Calculated properties

[PBEsol] tetragonal CaZr2Ir2 [I4/mmm], biaxially strained by -1.5% in the (001) plane: softest optical mode frequency at q = 0 (negative if unstable) = 98.40 cm-1
[HSE06] orthorhombic BaLaAu4 [Cmmm]: computed electronic band gap = 0.00 eV
[r²SCAN] cubic zirconium monosilicide [Pm-3m]: electronic DOS in a window of about ±0.2 eV centered on the Fermi energy = 1.345 states/eV per atom, Fermi velocity averaged over the Fermi surface = 3.262 10⁵ m/s, total energy with respect to the Cmcm structure = 673.9 meV/atom
[HSE06] orthorhombic CaCuIn2 [Cmcm], under an applied pressure of 1 GPa: computed electronic band gap = 0.00 eV